Task: estimate the r²SCAN result for tetragonal AuMg3Y4 (space group No. 123).
Answer: Bader partial charge averaged over Y sites 1.19 e, Bader partial charge averaged over Mg sites -0.85 e and Bader partial charge averaged over Au sites -2.23 e

Task: estimate the r²SCAN result for K2EuSi4O10 (space group P-1).
Answer: maximum spin moment within an atomic sphere 6.64 μB

Q: What does r2SCAN+U give for trigonal Cs3F9NpRb2 (space group No. 164)?
A: The number of electrons in occupied 5p states per Cs atom is 5.9, the band center ε_5p − E_VBM of occupied Cs states is -6.77 eV, the number of electrons in occupied 4p states per Rb atom is 6.0, the band center ε_4p − E_VBM of occupied Rb states is -8.29 eV, the number of electrons in occupied 6d states per Np atom is 1.2 and the band center ε_6d − E_VBM of occupied Np states is -4.32 eV.

Q: What does r²SCAN give for orthorhombic BaBrHO (space group No. 62)?
A: The number of electrons in occupied 4p states per Br atom is 5.8 and the band center ε_4p − E_VBM of occupied Br states is -1.00 eV.